First-principles data

- a-InGaZnO4 cooled at a rate of 3 × 10¹² K/s, O atom (bonded to 1 In, 1 Ga and 1 Zn; to 1 In, 2 Ga and 1 Zn without the defect; 2.71 Å from the defect) at interstitial H (charge -1; as a hydroxyl; nearest metals Ga at 2.4 Å, Ga at 2.5 Å, Zn at 2.5 Å, Ga at 2.6 Å and In at 2.7 Å): r²SCAN (remark: not checked against measurements; a learned potential made the glass; metals trap two of the electrons, and in HSE06 such forms are almost never as stable as charge +1; includes a lasting rearrangement of the glass; without the cell's charged background, about 0.2 eV higher per unit of positive charge; with the core hole its sign may differ) initial-state O 1s binding-energy shift (relative to its element's mean in the defect-free film) 0.15 eV, initial-state O 1s binding-energy shift (relative to the same atom without the defect) -0.32 eV